Computed values

| compound | system | functional | remark | result |
|---|---|---|---|---|
| Al-Ta co-doped Pbcn HfO2 (6.25 cat.% Al, 6.25 cat.% Ta) | epitaxially strained to the (001) plane of the polar phase at -2% biaxial strain, in its own lowest-energy orientation, single Hf28Al2Ta2O64 SQS | r2SCAN+rVV10 | - | mean atomic charge of Al from Bader analysis 2.61 e; mean atomic charge of Hf from Bader analysis 2.74 e; mean atomic charge of Ta from Bader analysis 3.05 e; mean atomic charge of O from Bader analysis -1.37 e |
| Al+Ta co-substituted ZrO2 with the tetragonal P42/nmc structure (cation-site fractions: 6.25% Al, 6.25% Ta) | epitaxially strained to the (001) plane of the polar phase at +2% biaxial strain, in its own lowest-energy orientation, single Zr28Al2Ta2O64 SQS | r2SCAN+rVV10 | the tetragonal cell is distorted, and is tetragonal only on average | mean atomic charge of Al from Bader analysis 2.58 e; mean atomic charge of Ta from Bader analysis 3.02 e |
| AlN with dual cation substitution by Ca (16.7%) and Ti (16.7%) in the layered-hexagonal (h-BN-type) phase, layers held planar | wz (0001) in-plane lattice, ε_∥ = +1%, 1 SQS, Al32Ca8Ti8N48 | r2SCAN+rVV10 | - | mean atomic charge of Al from Bader analysis 2.51 e; mean atomic charge of Ca from Bader analysis 1.38 e; mean atomic charge of Ti from Bader analysis 2.03 e; mean atomic charge of N from Bader analysis -2.24 e |